First-principles data

Within r2SCAN+rVV10, the reaction Si-O + H2O → Si-OH + H-O of one molecule with one Si-O bond in organosilicate glass (SiCOH) with two methyl groups to three Si (modelled as Si27C18O45H54) (at one 1.63 Å bond picked for a low transition state, with the attacked Si bonded to 4 O, and the leaving O to 2 Si at an angle of 126° to the bond) (remark: not checked against measurements; the glass is a bond-switching model) is found to have an E(pre-reaction complex) − E(empty glass) − E(free molecule) of -0.48 eV.
Within RPBE ΔSCF on r2SCAN+rVV10 geometries, a Cl atom (in BCl2; bonded to B, and to Ru of the surface; one of 2 alike) of reacted BCl3 (split into BCl2 (on Ru) and Cl (on Ru)) on bare Ru(0001) (coverage 0.99 per nm²) (remark: its lab check passed, but had no case like this; other products may be lower) is found to have a Cl 2p3/2 core-electron binding energy (CEBE) from EF on a scale anchored to one measured line of 199.15 eV.
An O atom (bonded to 2 In and 1 Zn; 3.83 Å from the defect) at an O vacancy (charge 0; the missing O was bonded to 1 In, 1 Ga and 1 Zn; nearest metals Ga at 1.5 Å, In at 1.9 Å, Zn at 3.0 Å, Zn at 3.4 Å and Zn at 3.7 Å) in amorphous InGaZnO₄ with a low mass density of 5.24 g cm⁻³ was studied in LAK on r2SCAN geometries (remark: such values missed their lab check; a learned potential made the glass), where its ¹⁷O quadrupole coupling constant (C_Q) equals 4.26 MHz.
A Zn atom (bonded to 4 O at 1.95 to 1.99 Å) in amorphous 1:3:2 indium-gallium-zinc oxide (melt-quench model no. 2, without defects) was studied in r2SCAN with semicore states (remark: such values missed their lab check; a learned potential made the glass; the sign means little, as η is near 1), where its ⁶⁷Zn NQCC (C_Q) equals 11.4 MHz.
Within B2GP-PLYP-D3(BJ)//ωB97X-D3(BJ), gaseous Mo(CO)6 (name: hexacarbonylmolybdenum) is found to have an IP_vert of 8.72 eV.
Within one-shot HSE06 on r2SCAN+rVV10 orbitals and geometries, a free-standing (100) film of 8 cation layers cut from tetragonal (P42/nmc) ZrO2 (indexed on a 3.6 × 3.6 × 5.2 Å cell, at +3% biaxial strain, bare) (remark: not checked against measurements; the film left that phase as it relaxed, and what it became depends on the search) is found to have a surface excess energy per unit area, averaged over both sides and referenced to the equally strained crystal of 1.152 J/m2 and a ΔE vs. unstrained bulk m-phase (P21/c) of 503.9 meV per cation.
the reaction Rh(C2H4)(Cp)* → Rh(Cp)* + C2H4* on Rh(111) was studied in rev-vdW-DF2, where its d(Rh–C) at the transition state for the bond being cleaved equals 2.31 angstrom, its TS imaginary mode frequency with a frozen slab (absolute value) equals 62 cm-1, its net atomic Bader charges summed over the adsorbate in the transition state equals -0.35 e and its E_ZPE(TS) − E_ZPE(IS) equals -0.08 eV.
W(CH₂)(CH₃)* → W(CH₃)* + CH₂* on Si-terminated tetragonal WSi₂(112) was studied in RPBE//rev-vdW-DF2, where its Ea from the adsorbed reactant equals 1.11 eV.
the reaction MoO₂(CH₃)I* + H* → MoO₂I* + CH₄* on the Mo(110) surface was studied in harmonic transition-state theory on r2SCAN+rVV10//rev-vdW-DF2 (remark: the same calculation in rev-vdW-DF2 missed its lab check on barriers; the saddle is only one stage's, and another may be higher; DFT didn't follow the whole path), where its common logarithm of the rate constant of the forward reaction in s⁻¹ per site, at 200 °C and unit coverages equals 5.8, its common logarithm of the rate constant of the forward reaction in s⁻¹ per site, at 300 °C and unit coverages equals 7.3 and its common logarithm of the rate constant of the forward reaction in s⁻¹ per site, at 400 °C and unit coverages equals 8.3.
Within transition-state theory with Eckart tunneling on PBE0-D3(BJ)//ωB97X-D3(BJ), the abstraction reaction InF₃ + CH₃ → InF₂ + CH₃F in the gas phase is found to have a log10(k∞/cm³ molecule⁻¹ s⁻¹) at 100 °C of -17.9, a log10(k∞/cm³ molecule⁻¹ s⁻¹) at 200 °C of -16.6, a log10(k∞/cm³ molecule⁻¹ s⁻¹) at 300 °C of -15.8 and a log10(k∞/cm³ molecule⁻¹ s⁻¹) at 400 °C of -15.1.
An inhibitor layer of benzotriazole (bound by benzotriazole + OH* → C6H4N3* + H2O) on amorphous HfO₂ film surface with an areal OH density of 6.7/nm² (1.19 nm² periodic slab model) was studied in HSE06-D3(BJ)//r2SCAN+rVV10 (remark: r2SCAN+rVV10 missed its lab check on layers' densities and losses; one patch of a glass that a learned potential made), where its reaction energy per newly adsorbed molecule as the surface density rises from 0 to 0.8 molecules/nm² equals -0.64 eV, its reaction energy per newly adsorbed molecule as the surface density rises from 0.8 to 1.7 molecules/nm² equals -0.44 eV, its reaction energy per newly adsorbed molecule as the surface density rises from 1.7 to 2.5 molecules/nm² equals -0.87 eV, its reaction energy per newly adsorbed molecule as the surface density rises from 2.5 to 3.3 molecules/nm² equals -0.43 eV, its reaction energy per newly adsorbed molecule as the surface density rises from 3.3 to 4.2 molecules/nm² equals -0.19 eV and its reaction energy per newly adsorbed molecule as the surface density rises from 4.2 to 5 molecules/nm² equals 0.93 eV.
The reaction BuNH2 → C4H10N* + H* (by N-H scission, opening one of the surface's Si-O bonds; BuNH2 = butylamine) on methylated amorphous SiO₂ with 2.8 Si-CH₃/nm² and 1.4 OH/nm² (model of SiOCH) (1.45 nm² periodic slab model) was studied in HSE06-D3(BJ)//r2SCAN+rVV10 (remark: not checked against measurements; one patch of a glass that a learned potential made; the slab may have a lower form), where its reaction energy with the products still adsorbed, referenced to the separated reactants equals -0.59 eV.
The etch step *WO2 + *O → WO3(g) (the W is an adatom, and takes O from the terrace) on W(110) with 0.9 O per nm² on its terrace (1.13 nm² cell) was studied in transition-state theory on r2SCAN+rVV10 (remark: not checked against measurements; a higher saddle may lie on the way; the products lie above the transition state), where its log10 of the rate constant for crossing the barrier (in s⁻¹) at 25 °C equals -6.1, its log10 of the rate constant for crossing the barrier (in s⁻¹) at 250 °C equals 2.3 and its log10 of the rate constant for crossing the barrier (in s⁻¹) at 600 °C equals 6.7.
Within r2SCAN-D4//ωB97X-D3(BJ), the gas-phase dissociative electron attachment e⁻ + SiCl3(NHtBu) → SiCl2(NHtBu) + Cl⁻ (remark: not checked against measurements) is found to have a thermochemical threshold at 0 K of 1.05 eV.
A Ga atom (neighbours O at 1.82, 1.84, 1.84 and 1.95 Å; nearest metal Ga at 2.89 Å; 3.9 Å from the defect) at an O vacancy (charge +1; the missing O was bonded to 2 Ga and 1 Zn; nearest metals Ga at 1.8 Å, Zn at 2.0 Å, Ga at 2.7 Å, Ga at 3.5 Å and Ga at 3.6 Å) in amorphous GaZnO_x (Ga/Zn = 1/1) was studied in HSE06 on r2SCAN geometries (remark: not checked against measurements; a learned potential made the glass; this method's Ga and In couplings were 30 to 70% too small in two measured radicals; the isotropic part lacks core polarization; this form is never the stable one in HSE06), where its isotropic component of the ⁶⁹Ga hyperfine coupling tensor equals 18.2 MHz, its smallest-magnitude principal component of the ⁶⁹Ga HFC tensor equals 17.5 MHz, its intermediate-magnitude principal value of the ⁶⁹Ga hyperfine tensor equals 18.3 MHz and its principal value of A(⁶⁹Ga) with the largest magnitude equals 18.8 MHz.
the gas-phase reaction GeCl4(thf) → GeCl4 + THF (thf: tetrahydrofuran) was studied in PBE0-D3(BJ) (remark: not checked against measurements; a ligand is only loosely held), where its bond dissociation enthalpy (BDE) at 298 K equals 14.8 kJ/mol and its reaction entropy ΔSr (298 K, 1 bar) equals 136 J/(mol K).